Calculated properties

BaRh2GeP (I4mm) was studied in optB88-vdW, where its cell volume per atom equals 20.9 Å³/atom.